Simulation summary

Formula, System, Method, Remark, Calculated gap of the thin slab with its surface states (at the transition state) [eV]
bare monoclinic HfO2(-111), "reaction AlCl3 → AlCl2* + Cl* (dissociative adsorption), 1.31 nm² cell", HSE06-D3(BJ)//r2SCAN+rVV10, the saddle covers only a later part of the step, 5.52